{"compound": "O-covered Al–Re–Al(111) surface", "method": "PET-MAD (a learned potential)", "O adatom adsorption energy (1/4 ML) [eV]": -5.62, "O adsorption energy (θ = 1/4 → 1/2 ML) [eV]": -5.43, "E_ads(O) from 1/2 to 1 ML [eV]": -6.46, "perpendicular O–substrate stretch at θ = 1/4 ML [cm-1]": 383}
{"compound": "As_Si defect coordinated to 1 Ge and 3 Si at site 1 in plane 5 of Si₀.₅Ge₀.₅/a-Ti₀.₃₃(Si,Ge)0.67 junction sample 4", "method": "a tunnelling model on HSE06 + SOC", "log10 of the specific contact resistivity in Ω·cm²": -9.49}